* Zn4Cu2Pt (space group I4/mmm, #139): DFT (r2SCAN) number of 5d electrons per platinum atom in filled states 9.3, Pt 5d-band center vs. E_F (occupied states) -4.27 eV, number of 3d electrons per copper atom in filled states 9.8, Cu 3d-band center vs. E_F (occupied states) -3.35 eV, number of 3d electrons per zinc atom in filled states 10, Zn 3d-band center vs. E_F (occupied states) -7.86 eV
* ordered Rb0.5K0.5InI2 (space group P2/m, #10): r²SCAN+rVV10 number of 5p electrons per indium atom in filled states 0.9, number of 5p electrons per iodine atom in filled states 5.5, iodine 5p band centre (filled states only, valence band top at zero) -1.79 eV
* NbOTe4Cl4 (space group P-1, #2): r²SCAN+rVV10 number of 4d electrons per niobium atom in filled states 2.8, niobium 4d band centre (filled states only, valence band top at zero) -4.50 eV, number of 2p electrons per oxygen atom in filled states 4.7, oxygen 2p band centre (filled states only, valence band top at zero) -4.16 eV, number of 5s electrons per tellurium atom in filled states 1.9, tellurium 5s band centre (filled states only, valence band top at zero) -10.90 eV
* C3H10N2TeZn (space group Pbcm, #57): r²SCAN+rVV10 number of 2p electrons per nitrogen atom in filled states 4.1, nitrogen 2p band centre (filled states only, valence band top at zero) -6.14 eV, number of 1s electrons per hydrogen atom in filled states 0.6, hydrogen 1s band centre (filled states only, valence band top at zero) -6.32 eV, number of 3d electrons per zinc atom in filled states 10, zinc 3d band centre (filled states only, valence band top at zero) -5.73 eV
* GaCo3Mn2 (space group Cmmm, #65): DFT (r2SCAN) number of 3d electrons per manganese atom in filled states 5.7, Mn 3d-band center vs. E_F (occupied states) -2.33 eV, number of 3d electrons per cobalt atom in filled states 7.9, Co 3d-band center vs. E_F (occupied states) -1.98 eV, number of 4s electrons per gallium atom in filled states 1.2, Ga 4s-band center vs. E_F (occupied states) -7.42 eV
* Sc2SbS (space group R-3m, #166): DFT (r2SCAN) number of 3d electrons per scandium atom in filled states 1.9, Sc 3d-band center vs. E_F (occupied states) -2.93 eV, number of 5s electrons per antimony atom in filled states 1.6, Sb 5s-band center vs. E_F (occupied states) -9.82 eV, number of 5p electrons per antimony atom in filled states 4.0, Sb 5p-band center vs. E_F (occupied states) -2.86 eV
* Fe7P6O24 (space group P-1, #2): r²SCAN+U number of 3d electrons per iron atom in filled states 5.8, iron 3d band centre (filled states only, valence band top at zero) -5.47 eV, number of 3p electrons per phosphorus atom in filled states 1.0, phosphorus 3p band centre (filled states only, valence band top at zero) -6.74 eV, number of 2p electrons per oxygen atom in filled states 5.1, oxygen 2p band centre (filled states only, valence band top at zero) -4.55 eV
* NiTa2 (space group Fmmm, #69): DFT (r2SCAN) number of 5d electrons per tantalum atom in filled states 4.1, Ta 5d-band center vs. E_F (occupied states) -2.24 eV, number of 3d electrons per nickel atom in filled states 8.8, Ni 3d-band center vs. E_F (occupied states) -2.26 eV
* NiZrSiP (space group P4/nmm, #129): DFT (r2SCAN) number of 4d electrons per zirconium atom in filled states 3.3, Zr 4d-band center vs. E_F (occupied states) -2.76 eV, number of 3d electrons per nickel atom in filled states 8.8, Ni 3d-band center vs. E_F (occupied states) -2.49 eV, number of 3p electrons per silicon atom in filled states 2.8, Si 3p-band center vs. E_F (occupied states) -3.55 eV
* In3AgTi2 (space group P4/mmm, #123): DFT (r2SCAN) number of 5p electrons per indium atom in filled states 2.4, In 5p-band center vs. E_F (occupied states) -3.37 eV
* ScHfFeNi (space group P4mm): DFT (r2SCAN) number of 3d electrons per scandium atom in filled states 1.9, Sc 3d-band center vs. E_F (occupied states) -1.94 eV, number of 5d electrons per hafnium atom in filled states 3.2, Hf 5d-band center vs. E_F (occupied states) -2.53 eV, number of 3d electrons per iron atom in filled states 7.0, Fe 3d-band center vs. E_F (occupied states) -1.51 eV
* Ir3LaGe2 (space group P6/mmm, #191): DFT (r2SCAN) number of 5d electrons per lanthanum atom in filled states 2.1, La 5d-band center vs. E_F (occupied states) -3.12 eV, number of 4f electrons per lanthanum atom in filled states 0.2, La 4f-band center vs. E_F (occupied states) -2.18 eV, number of 5d electrons per iridium atom in filled states 8.1, Ir 5d-band center vs. E_F (occupied states) -3.10 eV